Calculated properties

| crystal | case | theory | remark | E(+6/+2) − E_V, with E_V of amorphous InGa3Zn2O8 [eV] | E(+4/+3) − E_V, with E_V of amorphous InGa3Zn2O8 [eV] | E(+2/+1) − E_V, with E_V of amorphous InGa3Zn2O8 [eV] | E(+2/-2) − E_V, with E_V of amorphous InGa3Zn2O8 [eV] |
|---|---|---|---|---|---|---|---|
| near-interface C_O in an a-HfO2/a-InGa3Zn2O8 stack | distance from interface 1 into the amorphous HfO2: 0.1 Å | r²SCAN | one site in one model; one charge is only metastable; includes a wider rearrangement of the stack; its depth differs with its charge; the same calculation in HSE06 missed its lab check | 2.41 | 3.09 | 2.99 | 2.75 |